Calculated properties

We ran r2SCAN on TlAg2F6 (space group P21/c) and found that its average Bader volume of Tl is 15.8 Å³, its average Bader volume of Ag is 17.8 Å³ and its average Bader volume of F is 15.7 Å³.